Calculated properties

| Formula | Symmetry | System | Theory | Calculated band gap [eV] | measured |
|---|---|---|---|---|---|
| zinc-blende ZnO | - | +1.5% biaxial strain in the (001) plane | DFT-PBE | 0.78 | unstrained ZnO (zinc blende, F-43m): band gap 3.27 eV |
| zinc-blende HgSe | F$\bar{4}$3m | - | hybrid DFT (HSE06) | 0.00 | band gap 0.0 eV (zero-gap material) |
| rock-salt ScN | - | +2.4% uniaxial strain along [110], other dimensions held | PW91 | 0.00 | unstrained ScN (Fm-3m): band gap 0.9 eV |
| CuAu-ordered Ga$_{2}$AsP | P$\bar{4}$m2 | - | GW (G0W0 from PBEsol) | 1.54 | GaP0.5As0.5 (alloy, F-43m): band gap 2.05 eV |
| ZnHgSe$_{2}$ | P3m1 | on the lattice of HgZnS2 | hybrid DFT (HSE06) | 1.19 | - |
| PtK$_{2}$Br$_{4}$ | P4/mmm | - | LAK | 1.65 | - |
| ScLiS$_{2}$ | R$\bar{3}$m | +2.25% uniaxial strain along [1-100], other dimensions held | PBE0 | 3.19 | - |
| V$_{2}$CN | P$\bar{6}$m2 | - | DFT-PBEsol | 0.00 | - |
| 6H-SiC | - | started as P63mc (form 1) | DFT-PBEsol | 1.91 | band gap 3.0 eV (6H, 300 K) |
| AlIn$_{2}$Sb$_{3}$ | I$\bar{4}$m2 | on the lattice of Ga2AlSb3 | HSE06@PBE | 1.47 | - |
| A15 GaNb$_{3}$ | - | - | rSCAN | 0.00 | band gap 0 eV (A15, a metal, no gap) |
| CaAl2Si2-type Mg$_{2}$BaAs$_{2}$ | - | - | GW (G0W0 from PBE) | 1.68 | - |